First-principles data

SnZrPb$_{2}$O$_{6}$ (space group P4/mmm, #123) was studied in WC (remark: doubtful: it includes the strain energy of another functional's geometry), where its formation energy per atom equals -1.93 eV atom⁻¹.
Within SCAN, PbBaCl$_{6}$ (space group R$\bar{3}$m, #166) (remark: doubtful: it includes the strain energy of another functional's geometry) is found to have a formation energy per atom of -1.54 eV atom⁻¹.
Within PET-OMAD-S (machine-learned potential), GeBiGaTe$_{4}$ (space group I$\bar{4}$m2, #119) is found to have a formation energy per atom of -0.03 eV atom⁻¹.
A 2D form of MgO was studied in DFT (PBE), where its formation energy per atom equals -2.28 eV atom⁻¹.
Within DFT (PBE), Cu$_{3}$RuW$_{2}$Ti$_{2}$ (space group I4mm, #107) is found to have a formation energy per atom of 0.03 eV atom⁻¹.
Na2RuO3 (space group C2/m) was studied in MACE-MPA-0 (machine-learned potential), where its formation energy per atom equals -1.44 eV atom⁻¹.
Ga$_{4}$In$_{3}$As$_{3}$Sb$_{4}$ (space group R3m, #160) was studied in r2SCAN+SOC (remark: doubtful: it includes the strain energy of another functional's geometry), where its formation energy per atom equals -0.27 eV atom⁻¹.
Ti$_{2}$ZrHfGe$_{2}$Si$_{6}$ (space group C2, #5) was studied in r2SCAN meta-GGA, where its formation energy per atom equals -0.45 eV atom⁻¹.
Within DFT (PBEsol), WAl2B2 (space group Imm2) is found to have a formation energy per atom of 0.12 eV atom⁻¹.
Ca$_{2}$Mg$_{4}$SbBi$_{3}$ (space group Cm, #8) was studied in DFT (PBE), where its formation energy per atom equals -0.59 eV atom⁻¹.
BaSrHf2O6 (space group P4/mmm) was studied in DFT (PBE) (remark: doubtful: it includes the strain energy of another functional's geometry), where its formation energy per atom equals -3.42 eV atom⁻¹.
Within vdW-DF-cx, WHfN$_{2}$ (space group P$\bar{6}$m2, #187) is found to have a formation energy per atom of -1.19 eV atom⁻¹.